DFT results

r2SCAN+rVV10 run on Si(100)-(2×1) with the dangling bond of each dimer atom saturated by H, band of the antisymmetric C-H stretch of CH3 bonded to Al (4 modes per cell) at the reacting site after the step Si-H* + AlMe3 → Si-AlMe2* + CH4, cell covering 1.2 square nanometres (remark: the product may have lower forms) finished: ω_harm (intensity-weighted mean) = 3080 cm^-1, anharmonicity-corrected wavenumber (Morse model) = 2951 cm^-1, ν̃_harm with H replaced by ²H = 2276 cm^-1
r2SCAN+rVV10 run on β-Si3N4(0001) with 6.0 NH2 and 6.0 NH per nm², band of the free N-H stretch of weakly hydrogen-bonded NH2 bonded to Si (one mode per cell) at the reacting site after the step N-HfCl3* + NH3 → N-HfCl2(NH2)* + HCl (earlier: HfCl4 binds at N-H and loses Cl as HCl), 1.5 nm² cell (remark: such values missed their lab check in r2SCAN+rVV10; the product may have lower forms) finished: harmonic vibrational frequency = 3549 cm^-1, ν̃_harm with H replaced by ²H = 2605 cm^-1
DFT (PBEsol) run on AlN(10-10) fully covered with Al–NH2 and N–H groups (one adsorbate per top-layer Al or N), band of the rock of NH2 bonded to Al (mixed with the Al-N stretch of NH2 bonded to Al; 4 modes per cell) at the reacting site before the step N-H* + Hf(NMe2)4 → N-Hf(NMe2)3* + HNMe2, cell covering 0.9 square nanometres (remark: less sure, as it couples to atoms that were held) finished: ω_harm (intensity-weighted mean) = 729 cm^-1
DFT (PBEsol) run on OH-covered monoclinic HfO2(-111) (2.3 terminal OH nm⁻², 2.3 bridging OH nm⁻²), band of the bend of OH bonded to two Hf (the 5th highest in wavenumber of 5 such; one mode per cell) at the reacting site after the step O-H* + HfI4 → O-HfI3* + HI, cell covering 1.3 square nanometres (remark: such values missed their lab check in r2SCAN+rVV10; the product may have lower forms) finished: harmonic vibrational frequency = 586 cm^-1
rev-vdW-DF2 run on otherwise H-passivated (110) surface of Ge, band of the antisymmetric deformation of SiH3 bonded to Ge (2 modes per cell) at the reacting site after the step SiH4(g) → SiH3* + H* (at two bonded surface atoms (bare Ge and bare Ge)), cell covering 1.4 square nanometres (remark: the product may have lower forms) finished: ω_harm (intensity-weighted mean) = 902 cm^-1
rev-vdW-DF2 run on fluorinated α-Al2O3(0001), with 15.3 bridging F per nm², band of the Al-F stretch of F bonded to two Al (mixed with the skeletal bend at Al bonded to three F and three O; motion of the slab's own bonds; 20 modes per cell), cell covering 1.4 square nanometres (remark: such values missed their lab check in r2SCAN+rVV10) finished: ω_harm (intensity-weighted mean) = 635 cm^-1
r2SCAN+rVV10 run on alpha-cristobalite SiO2 (101) surface carrying 4.9 × 10¹⁴ single silanols/cm², gain peak (mostly the O-H stretch of OH bonded to Hf) in the infrared difference spectrum (after less before, reacting groups only, field normal to the surface, 20 cm-1 line width) of the step Hf-O-H* + HfCl4 → Hf-O-HfCl3* + HCl (earlier: HfCl4 binds at O-H and loses Cl as HCl, then H2O replaces the grafted group's Cl with OH, releasing HCl (three times)), cell covering 1.6 square nanometres (remark: such values missed their lab check in r2SCAN+rVV10; the product may have lower forms) finished: harmonic vibrational frequency = 3860 cm^-1
r2SCAN+rVV10 run on adsorbate-free Ru(0001), band of the C-C stretch of CH bonded to two C and Ru (mixed with the bend of CH bonded to two C and Ru; the 3rd highest in wavenumber of 4 such; one mode per cell) at the reacting site after the step aniline → NHPh* + H* (aniline dissociates at a bond to H), cell covering 1.0 square nanometres (remark: such values missed their lab check in r2SCAN+rVV10; the product may have lower forms) finished: harmonic vibrational frequency = 989 cm^-1, ν̃_harm with H replaced by ²H = 779 cm^-1
r2SCAN meta-GGA run on bixbyite In2O3, H_i-O_i associate, charge -1, C3 symmetry, local vibrational mode: the 4th highest of 5, mostly of atoms other than the defect's H and O (remark: its lab check passed, but had no case like this) finished: harmonic frequency = 705 cm^-1
HSE06 at r2SCAN's lattice run on ZnGaInO4 (#10), V_In-H_i associate, Ga and Zn ordered in rows, charge -2, Cs symmetry, local vibrational mode: the 3rd highest of 3, a bend or wag of H across its bond to O finished: harmonic frequency = 843 cm^-1
rev-vdW-DF2 run on otherwise H-covered 3C-SiC(001)-2×1, band of the bend of SiH bonded to two C and Si (the higher in wavenumber of 2 such; one mode per cell) at the reacting site after the step C2H2(g) → C2H2* (at the two atoms of one dimer (bare Si and bare Si)), cell covering 1.5 square nanometres (remark: the product may have lower forms; less sure, as it couples to atoms that were held) finished: harmonic vibrational frequency = 728 cm^-1